DFT results

The reaction O-H* + RuCpEt(CO)2 → O-Ru(C5H5)(CO)2* + C2H6 (RuCpEt(CO)2 = dicarbonyl(cyclopentadienyl)(ethyl)ruthenium) at a full inhibitor layer of (dimethylamino)trimethylsilane (bound by SiMe3(NMe2) + H* → SiC3H9* + C2H7N; 2.8 per nm²), less one molecule per cell, on a-SiO₂ (4.1 OH/nm²) (surface cell area 1.45 nm², p = 10 Pa) was studied in transition-state theory on optB88-vdW//r2SCAN+rVV10 (remark: not checked against measurements; a spectator ligand has slipped on or left its metal; one patch of a glass that a learned potential made; the slab has a lower form; with estimated vibrations), where its log10 of the forward rate constant from the adsorbed state (s⁻¹) at 250 °C equals -12.1.

The reaction [C2H5O]* + Hf(NMe2)4 → NMe2* + [C2H5O]Hf(NMe2)3 (Hf(NMe2)4 = tetrakis(dimethylamido)hafnium) at a full inhibitor layer of ethanol (bound by EtOH → C2H5O* + ½ H2; 5.7 per nm²) on clean (0001) facet of Ru (surface cell area 1.57 nm², p = 10 Pa) was studied in transition-state theory on rev-vdW-DF2//r2SCAN+rVV10 (remark: not checked against measurements; from a constrained structure, not a true saddle; the top may be a constrained point on the way into the layer; with estimated vibrations), where its log10 of the forward rate constant from the adsorbed state (s⁻¹) at 250 °C equals -8.6.

Within transition-state theory on HSE06-D3(BJ)//r2SCAN+rVV10, the reaction O-[C5H13O2Si]* + Hf(OtBu)4 → O-Hf(OtBu)3* + [C5H13O2Si]OtBu* (Hf(OtBu)4 = tetrakis(tert-butoxo)hafnium) at a full inhibitor layer of trimethoxy(propyl)silane (bound by Si(nPr)(OMe)3 + H* → SiC5H13O2* + CH4O; 2.5 per nm²), less one molecule per cell, on a-HfO₂ (6.7 OH/nm²) (surface cell area 1.19 nm², p = 10 Pa) (remark: not checked against measurements; an unconfirmed saddle; crowded by its periodic images; one patch of a glass that a learned potential made; with estimated vibrations) is found to have a log10 of the forward rate constant from the adsorbed state (s⁻¹) at 250 °C of -10.1.

The reaction [C5H13O2Si]* + Ru(tmm)(CO)3 → [C5H13O2Si]Ru(tmm)(CO)2* + CO (Ru(tmm)(CO)3 = tricarbonyl(trimethylenemethane)ruthenium) at a full inhibitor layer of trimethoxy(propyl)silane (bound by Si(nPr)(OMe)3 + H* → SiC5H13O2* + CH4O; 1.8 per nm²), less one molecule per cell, on TiN(111) with θ(O) = 1 at the next N sites and θ(H) = 1/3 on top of the O (surface cell area 1.62 nm², p = 10 Pa) was studied in transition-state theory on rev-vdW-DF2//r2SCAN+rVV10 (remark: not checked against measurements; with estimated vibrations), where its log10 of the forward rate constant from the adsorbed state (s⁻¹) at 250 °C equals -4.5.

Within transition-state theory on HSE06-D3(BJ)//r2SCAN+rVV10, the reaction N-H* + MoO2Cl2 → N-MoO2Cl* + HCl at a full inhibitor layer of butyltrihydroxysilane (bound by Si(nBu)(OH)3 + NH2* → SiC4H11O3* + NH3; 3.4 per nm²) on a-Si₃N₄ with 4.3 NH₂/nm² and 4.3 NH/nm² (surface cell area 1.16 nm², p = 10 Pa) (remark: not checked against measurements; an unconfirmed saddle; its edge-sharing tetrahedra may be unusually reactive; one patch of a glass that a learned potential made; the slab has a lower form; with estimated vibrations) is found to have a log10 of the forward rate constant from the adsorbed state (s⁻¹) at 400 °C of -3.2.

The reaction Mo(MeCp)(CO)2(NO) → Mo(MeCp)(CO)(NO)* + CO (Mo(MeCp)(CO)2(NO) = dicarbonyl(methylcyclopentadienyl)(nitrosyl)molybdenum) at a full inhibitor layer of aniline (bound by aniline + OH* → C6H6N* + H2O; 4.5 per nm²), less one molecule per cell, on a-Al₂O₃ (7.2 OH/nm²) (surface cell area 1.11 nm², p = 10 Pa) was studied in transition-state theory on ωB97M-V//r2SCAN+rVV10 (remark: not checked against measurements; a higher saddle may lie on the way; from a constrained structure, not a true saddle; one patch of a glass that a learned potential made; the constraint may raise the top; the slab has a lower form; the true top may be higher; with estimated vibrations), where its log10 of the forward rate constant from the adsorbed state (s⁻¹) at 250 °C equals -18.1.

The reaction MoF6 → MoF5* + F* at a full inhibitor layer of bis(dimethylamino)dimethylsilane (bound by SiMe2(NMe2)2 → SiC4H12N* + C2H6N*; 1.3 per nm²) on clean (110) facet of W (surface cell area 1.48 nm², p = 10 Pa) was studied in transition-state theory on rev-vdW-DF2//r2SCAN+rVV10 (remark: not checked against measurements; an unconfirmed saddle; other bonds change too; the inhibitors move aside, over an unknown barrier; with estimated vibrations), where its log10 of the forward rate constant from the adsorbed state (s⁻¹) at 400 °C equals 12.5.